r²SCAN on r²SCAN+rVV10 geometries run on monoclinic HfO2(001) after fluorination, with 7.6 F atoms/nm² in bridge sites, surface O atom (bonded to 2 Hf, and to Hf of the adsorbate; 0.1 Å below the adsorbate-free surface's top heavy atom) beside intact adsorbed HfCp(NMe2)3, areal coverage of 0.95 per square nanometer (remark: one of several forms of this termination; the surface is metastable, as it has a lower form) finished: atoms-in-molecules (AIM) charge on O in the ground state = -1.29 e, Bader charge on O in the core-hole state, including the charge of the hole = -0.78 e